Simulation summary

compound & space group & system & method & remark & result \\
\hline
Co3Ni5 & Cmmm & - & PBEsol & - & D(E) averaged from about 0.4 eV below to about 0.4 eV above EF 1.235 states/eV per atom; spin polarization near the Fermi level -69.61 %; highest spin magnetic moment among all atomic sites 1.713 Bohr magnetons \\
Hf3Rh3Ni2B & P-62m & B_Ni (q = 0) defect, cell size N_atoms = 27 & r2SCAN+rVV10 & - & D(E) averaged from about 0.4 eV below to about 0.4 eV above EF 0.361 states/eV per atom \\
La2Ru5Si4 & Fmmm & - & PBEsol & - & D(E) averaged from about 0.4 eV below to about 0.4 eV above EF 0.385 states/eV per atom; GH 82.06 GPa; E_VRH 210.1 GPa; Poisson's ratio νH in the Hill approximation 0.280 \\
A15 triniobium aluminide & - & - & MS0 & - & D(E) averaged from about 0.4 eV below to about 0.4 eV above EF 1.208 states/eV per atom \\
Au5Sb3 & Pmm2 & Au_Sb (q = 0) defect (site 3 of 3), cell size N_atoms = 32 & HSE03 & doubtful & D(E) averaged from about 0.4 eV below to about 0.4 eV above EF 0.286 states/eV per atom \\
NaHf2ZrO6 & Cm & - & r2SCAN & - & D(E) averaged from about 0.4 eV below to about 0.4 eV above EF 0.263 states/eV per atom \\
In3S4 & P-1 & Se_S defect (5-fold site), on 1 of 20 sublattice sites & rev-vdW-DF2 & - & D(E) averaged from about 0.4 eV below to about 0.4 eV above EF 0.204 states/eV per atom \\
La7Bi3N2 & I4/mmm & In_Bi defect (9-fold site), on 1 of 6 sublattice sites & PBEsol & - & D(E) averaged from about 0.4 eV below to about 0.4 eV above EF 0.775 states/eV per atom \\
Pd7In3 & C2/m & Pd_In (q = 0) defect (next to 12 Pd), cell size N_atoms = 30 & HISS & - & D(E) averaged from about 0.4 eV below to about 0.4 eV above EF 0.252 states/eV per atom \\
Sr2Pt6BSb & R-3m & Ga_B defect, on 1 of 4 sublattice sites & PBEsol & - & D(E) averaged from about 0.4 eV below to about 0.4 eV above EF 0.433 states/eV per atom \\
RbNaHgF6 & P312 & Rb_i (q = 0) defect, cell size N_atoms = 27 & MS1 & doubtful: the average over energy may be far from the value at the Fermi level itself, and can even change the other way & D(E) averaged from about 0.4 eV below to about 0.4 eV above EF 0.585 states/eV per atom \\
LaScPd6 & P4/mmm & In_Pd defect (next to 8 Pd and 4 Sc), on 1 of 24 sublattice sites & PBEsol & - & D(E) averaged from about 0.4 eV below to about 0.4 eV above EF 0.243 states/eV per atom \\
Ba3Ru2O7 & I4/mmm & - & HSE06 & - & D(E) averaged from about 0.4 eV below to about 0.4 eV above EF 0.169 states/eV per atom; spin polarization near the Fermi level -92.34 %; highest spin magnetic moment among all atomic sites 1.262 Bohr magnetons \\
Ag3Cu & P4/nmm & Au_Ag defect (site 3 of 3), on 1 of 24 sublattice sites & HSE06 & - & D(E) averaged from about 0.4 eV below to about 0.4 eV above EF 0.256 states/eV per atom \\
ZrMo2N3 & P63/mcm & B substituting for N, 5.56% B & HSE06 & - & D(E) averaged from about 0.4 eV below to about 0.4 eV above EF 0.338 states/eV per atom \\
Zr3NbN4 & R-3m & Ta_Nb defect, on 1 of 4 sublattice sites & SG4 & - & D(E) averaged from about 0.4 eV below to about 0.4 eV above EF 0.359 states/eV per atom \\
Zr4IrPt7Ag4 & C2/m & dopants on nearby sites & optB88-vdW & - & D(E) averaged from about 0.4 eV below to about 0.4 eV above EF 0.382 states/eV per atom \\
delta-AuSn & - & Ge_Au defect, on 1 of 16 sublattice sites & r2SCAN & - & D(E) averaged from about 0.4 eV below to about 0.4 eV above EF 0.351 states/eV per atom \\
Ta2WMoP4 & P-6m2 & - & PBEsol & - & D(E) averaged from about 0.4 eV below to about 0.4 eV above EF 0.411 states/eV per atom \\
Pd3Tl2Se2 & R-3m & - & MS-B86bl & - & D(E) averaged from about 0.4 eV below to about 0.4 eV above EF 0.518 states/eV per atom \\
Sr5Ag2Zn & Fmmm & - & TM & - & D(E) averaged from about 0.4 eV below to about 0.4 eV above EF 0.820 states/eV per atom \\
Sc3GaO & P6_3/mmc & - & LDA & - & D(E) averaged from about 0.4 eV below to about 0.4 eV above EF 0.806 states/eV per atom \\
HfZr2Fe2Co7 & C2 & - & PBEsol & - & D(E) averaged from about 0.4 eV below to about 0.4 eV above EF 1.280 states/eV per atom; spin polarization near the Fermi level -26.42 %; highest spin magnetic moment among all atomic sites 1.786 Bohr magnetons; alloy formation enthalpy from the R-3m parent compounds HfZr2Co9 and HfZr2Fe9 2.724 meV atom⁻¹ \\
Ni2BiSbP2 & P2_1 & - & PBEsol & - & D(E) averaged from about 0.4 eV below to about 0.4 eV above EF 0.425 states/eV per atom \\